Simulation summary

Within r2SCAN+rVV10, Cs3La2NpS6 (space group #12) is found to have an energy of formation of -2.10 eV per atom.
Ba2Pt2Al (space group #15) was studied in r²SCAN, where its energy of formation equals -0.86 eV per atom.